Ac2O3 [P-3m1], at 4 GPa by PET-OMat-S+D3(BJ) (machine-learned potential) (remark: without LO-TO splitting) → maximum zone-center phonon frequency (no LO-TO splitting) 443 cm⁻¹
ZrAuLi2 [Pmm2] by DFT (PBEsol) (remark: without LO-TO splitting) → maximum zone-center phonon frequency (no LO-TO splitting) 388 cm⁻¹
Ba4SbI4Cl [Immm] by PBEsol0+SOC (remark: doubtful: the cell and its end members may not have kept one structure) → excess enthalpy over a mechanical mixture of C2/m Ba4SbI5 and C2/m Ba4SbCl5 16.04 meV per atom
MgCdHg2Se4 [I-42m] by PET-OMAD-S+D3(BJ) (machine-learned potential) → mean atomic volume 27.0 Å³/atom
ordered Zr0.5Ti0.5S3 [Pm] by PBEsol+DMFT → maximum PM-phase persistent d-shell moment 0.000 μB, highest instantaneous on-site magnetic moment of the d electrons 1.478 μB
Ga2BAlN3P [Pm] by hybrid DFT (HSE06) → mean atomic volume 11.4 Å³/atom
MgBeGe2As4 [I-4] by DFT (PBEsol) → frequency of the lowest Γ-point optical mode (negative values denote imaginary frequencies) 74.09 cm⁻¹
CaAg2Se2 [P-3m1] by vdW-DF2 → frequency of the lowest Γ-point optical mode (negative values denote imaginary frequencies) 51.39 cm⁻¹